First-principles data

alpha-TaO(PO4)
functional: DFT-r2SCAN
ΔEf: -2.79 eV atom⁻¹

Ni2 O6 Te1 in P42/mnm, tetragonal
functional: DFT-r2SCAN
total magnetic moment per atom: 0.00 μ_B/atom